formula & symmetry & system & theory & remark & result \\
\hline
Ta7Rh8Sr16AsO48 & I4/m & - & r2SCANh & - & volume per atom 12 Å3/atom \\
jimboite (Mn3B2O6) & - & ion: Cu, by: interstitial, directions: 1 & a search for hops corrected in HSE06 (with a learned potential, which alone relaxed some or all structures) & - & copper interstitial migration energy along the most favorable pathway (HSE06) 0.825 eV \\
Tb2PbTe & I41/amd & - & r2SCAN+rVV10 & 4f moments left out & net magnetization 0.0 Bohr magnetons per atom \\
NiSi2 & Fm-3m & dilute Ir solute & r²SCAN & - & Ir solution energy E_sol -1.89 eV; solution energy of Ir at the solubility limit -0.11 eV; relaxation volume of the Ir solute 6.0 Å³; E_bind(Ir–vac) -0.08 eV \\
AlGePo & R-3m & (0001) surface & band alignment in G0W0 (on r2SCAN's bands) & - & ionisation energy of the most stable surface (G₀W₀) 4.80 eV; EA (G0W0) 4.03 eV \\
Lu2GeTe & I41/amd & elements: metals & r2SCAN+rVV10 & - & lowest antisite pair formation energy -0.15 eV \\
Zr2Sc3Sb3 & P63/mcm & - & r²SCAN & - & ρ_calc 6.20 g/cm³; energy relative to competing phases -4 meV atom⁻¹; atomisation energy per atom 4.81 eV atom⁻¹; DOS at the Fermi level 0.52 per eV per atom \\
V6GdGe6 & P6/mmm & - & r²SCAN & - & formation enthalpy -0.5 eV atom⁻¹ \\
Y4P3S & I4/mmm & - & r²SCAN & - & net magnetization 0.0 Bohr magnetons per atom \\
CuEu & Pnma & - & r²SCAN & - & volume per atom 25 Å3/atom \\
In3SbS2 & Immm & - & r²SCAN & - & net magnetization 0.0 Bohr magnetons per atom \\
Mg4PdIn8Sn3As16 & I-4m2 & - & r²SCAN & - & maximum local magnetic moment 0.17 μB; Js 0.00 T; abs((N_↑ − N_↓)/(N_↑ + N_↓)) at EF 0.00 %; energy of the lowest non-ferromagnetic order relative to the ferromagnetic state -4 meV per magnetic atom \\
SrMgO2 & Pnma & - & HSE06 & - & computed smallest valence-to-conduction band separation at the same k-point 5.28 eV; computed band-gap energy (incl. SOC) 5.28 eV; ρ_calc 4.32 g/cm³; energy relative to competing phases 101 meV atom⁻¹ \\
NbTa12Bi3O36 & P1 & - & r²SCAN & the magnetic order is undecided & net magnetization 0.0 Bohr magnetons per atom \\
Ga21Ni10Ho4 & C2/m & - & r²SCAN & 4f moments left out & net magnetization 0.0 Bohr magnetons per atom \\
Pt2AgIn & P4/mmm & - & r²SCAN & - & formation enthalpy -0.4 eV atom⁻¹ \\